1. AlGaIn4Sb6 (space group Pmm2): HSE03 (remark: doubtful) electronic density of states near the Fermi level (within about 0.4 eV) 0.419 states/eV per atom
2. BeTe (space group F-43m): LDA calculated largest spacing between adjacent energy levels near the Fermi level 2.996 eV, calculated highest occupied to lowest unoccupied eigenvalue gap 2.996 eV [measured: band gap 2.8 eV]
3. Sn2InSe4 (space group I-42d), neutral point defect Sn_In, calculated in a cell of 28 atoms: vdW-DF2 electronic density of states near the Fermi level (within about 0.4 eV) 0.356 states/eV per atom
4. Al9CoMoNb (space group P312), neutral point defect V_Al (site 3 of 4), calculated in a cell of 36 atoms: MS0 electronic density of states near the Fermi level (within about 0.4 eV) 0.461 states/eV per atom, spin polarization near E_F 2.65 %, total magnetization of the cell 4.659 Bohr magnetons, largest atomic spin magnetic moment 1.514 Bohr magnetons
5. Ga4Ir2Sc (space group R-3m), (0001) slab, thickness t = 20.7 Å: TASK electronic density of states near the Fermi level (within about 0.2 eV) 0.421 states/eV per atom
6. CoFeTaTi (space group F-43m), (110) slab, thickness t = 6.3 Å: GGA-PBEsol electronic density of states near the Fermi level (within about 0.2 eV) 0.760 states/eV per atom, spin polarization near E_F 5.58 %, largest atomic spin magnetic moment 0.553 Bohr magnetons
7. Al3Ru2 (space group I4/mmm), point defect Cu_Ru, sublattice concentration 1/10: PBEsol+DMFT maximum dynamically screened moment of a d shell in the paramagnetic state 0.049 Bohr magnetons, highest instantaneous on-site magnetic moment of the d electrons 1.368 Bohr magnetons
8. FrPtF6 (space group R-3m): GGA-PBEsol cell parameter a 5.724 Å, c lattice constant 15.94 Å
9. Cd5S2Se3 (space group I-4m2): r²SCAN calculated lowest direct band-gap energy E_dir 1.173 eV
10. Nb2PdAl3 (space group P63/mmc), (10-10) surface, 4.5 Å film: GGA-PBEsol work function Φ 4.25 eV
11. BaMo2O6 (space group P-31m): SOGGA V/N 14.9 Å³ per atom
12. Ge2Bi2Se5 (space group Cm): GGA-PBEsol (remark: doubtful: the gap is so narrow that the bands may be inverted) direction-averaged hole mass m_h (harmonic mean) 0.220 mₑ
13. Al3Ag4 (space group Cm), (010) slab, thickness t = 7.4 Å: GGA-PBEsol surface energy σ 1.12 J/m²
14. monoclinic Cu2SiS3: HSE cell parameter a 6.350 Å, b-axis lattice constant 11.23 Å, c lattice constant 6.300 Å, lattice angle β of the conventional cell 107.8 degrees [measured: a = 5.29, c = 10.156 Å (low-temperature form, 298 K, on the paper's own axes)]
15. AlAg4La5 (space group P4/mmm), (101) slab, thickness t = 11.0 Å: HISS calculated band gap 0.00 eV
16. Sn3AlLa12 (space group P4/mmm), neutral point defect Ne_i, calculated in a cell of 32 atoms: OFR2 electronic density of states near the Fermi level (within about 0.4 eV) 1.120 states/eV per atom
17. Au3Pd9La6Si2Sb10 (space group P2), two solute atoms far from each other: optB88-vdW (remark: doubtful: it includes the strain energy of another functional's geometry) energy change ΔE on forming the pair from isolated defects -0.234 eV
18. Al2Ni3Pt4 (space group C2/m), neutral point defect Al_Ni (next to 3 Al, 3 Ni and 6 Pt), 36-atom simulation cell, with respect to the elemental phases: HSE (remark: doubtful: it includes the strain energy of another functional's geometry) E_f -2.10 eV
19. CoRuMo2Ta4 (space group R-3m), neutral point defect Mo_Ta (next to 3 Co, 4 Mo and 1 Ru), 32-atom simulation cell, with respect to the elemental phases: PET-OMat-S (machine-learned potential) E_f 0.79 eV
20. beta-Ta2N, (11-20) slab, thickness t = 10.5 Å: N12 electronic density of states near the Fermi level (within about 0.2 eV) 0.597 states/eV per atom
21. Sc5Zr3N8 (space group R-3m), P substituting for N (next to 3 Sc and 3 Zr), 1 in 16: r²SCAN electronic density of states near the Fermi level (within about 0.4 eV) 0.203 states/eV per atom
22. Ti2Hf3S10, point defect Se_S (site 3 of 5) in a sheet, sublattice concentration 1/20: GGA-PBEsol conduction band minimum below the vacuum level 5.55 eV
23. Sc7Si2Te2 (space group Imm2), point defect P_Te (7-fold site), sublattice concentration 1/6: HISS electronic density of states near the Fermi level (within about 0.4 eV) 0.556 states/eV per atom
24. IrTi3Zr2 (space group R-3m), point defect W_Ti, sublattice concentration 1/12: HSE substitution energy 0.25 eV
25. Hf5MoRu4 (space group P4/mmm), (110) surface, 9.1 Å film: GGA-PBEsol work function Φ 4.45 eV
26. PtHf3S4Se4 (space group Cm), neutral point defect V_Se (site 3 of 4), 24-atom simulation cell, with respect to the elemental phases: r2SCAN+rVV10 (remark: doubtful: it includes the strain energy of another functional's geometry) E_f 1.92 eV
27. Pd2TeSe6 (space group P-31m), (0001) slab, thickness t = 19.4 Å: LDA electronic density of states near the Fermi level (within about 0.2 eV) 0.403 states/eV per atom
28. Ga2AgRh2 (space group P4/mbm), neutral point defect Rh_Ag, calculated in a cell of 30 atoms: HSEsol electronic density of states near the Fermi level (within about 0.4 eV) 0.324 states/eV per atom
29. Au2PdMg8 (space group Immm): GGA-PBEsol electronic density of states near the Fermi level (within about 0.4 eV) 0.340 states/eV per atom, modulus of rigidity (Hill average) 24.78 GPa, modulus of elasticity (Hill average) 65.89 GPa, isotropic Poisson ratio (VRH) 0.330, polycrystalline longitudinal sound velocity 4.190 km s⁻¹, polycrystalline transverse sound velocity 2.112 km s⁻¹
30. Pt2W (space group Cmcm): r²SCAN cell parameter a 8.317 Å, b-axis lattice constant 4.834 Å, c lattice constant 4.539 Å, density ρ 20.89 g/cm3, average nearest-neighbor distance ⟨d_NN⟩ 2.734 Å, shortest interatomic distance 2.733 Å
31. Ru6Mo, (001)-oriented film, parent-cubic {210} orientation, thickness of about 12 Å, with replacement of the outermost ruthenium by cobalt: LDA electronic density of states near the Fermi level (within about 0.2 eV) 1.234 states/eV per atom, spin polarization near E_F -14.11 %, largest atomic spin magnetic moment 1.079 Bohr magnetons
32. Al12WNb2Ti (space group Cmm2), neutral point defect Nb_Al (next to 8 Al, 1 Nb, 1 Ti and 2 W), calculated in a cell of 48 atoms: GGA-PBEsol electronic density of states near the Fermi level (within about 0.4 eV) 0.281 states/eV per atom